Calculated properties

Within HSE06, Si substituting for Ge in thortveitite-type Sc2Ge2O7 (1/6 substitution) is found to have a unit cell dimension a of 6.525 Å, a unit-cell parameter b of 8.686 Å, a length of lattice vector c of 4.884 Å, an average distance from the dopant site to its 4 nearest neighbors of 1.636 Å and a change in cell volume per atom of -1.426 %. Se substituting for Al in MgAl2O4 (space group I41/amd, #141) (1/8 substitution) was studied in HSE06, where its unit cell dimension a equals 5.746 Å, its length of lattice vector c equals 8.334 Å, its average distance from the dopant site to its 6 nearest neighbors equals 2.158 Å and its change in cell volume per atom equals 4.305 %. Pd substituting for Si in ThSi2-type YSi2 (space group I41/amd) (1 in 20) was studied in r²SCAN, where its unit cell dimension a equals 4.069 Å, its length of lattice vector c equals 13.91 Å, its average distance from the dopant site to its 3 nearest neighbors equals 2.306 Å and its change in cell volume per atom equals 0.121 %. Within r²SCAN, Fe substituting for Co in VCoPtPd (space group I-4m2, #119) (1/8 substitution) (remark: doubtful) is found to have a unit cell dimension a of 3.804 Å, a length of lattice vector c of 7.612 Å, an average distance from the dopant site to its 12 nearest neighbors of 2.699 Å and a change in cell volume per atom of 0.334 %. Within r²SCAN, Mo substituting for Co in C15 TiCo2 (space group Fd-3m, #227) (1/16 substitution) is found to have a unit cell dimension a of 6.637 Å, an average distance from the dopant site to its 6 nearest neighbors of 2.363 Å and a change in cell volume per atom of 2.713 %. Within PBEsol, ScMnFe2C (space group P4/mmm, #123) is found to have a unit cell dimension a of 3.806 Å and a length of lattice vector c of 3.796 Å. Hf6ZrNbN8 (space group P3m1, #156) was studied in r²SCAN, where its unit cell dimension a equals 3.119 Å and its length of lattice vector c equals 21.78 Å. Within r²SCAN, As substituting for Si (3-fold site) in Hf3Cu4Si4 (space group C2/m, #12) (1/12 substitution) is found to have a unit cell dimension a of 7.467 Å, a unit-cell parameter b of 12.95 Å, a length of lattice vector c of 3.887 Å, an average distance from the dopant site to its 3 nearest neighbors of 2.480 Å and a change in cell volume per atom of 0.540 %.